According to SevenNet-l3i5+D3(BJ) (machine-learned potential), ZrGeSi4N8 (Pm) has a formation energy of -0.99 eV per atom.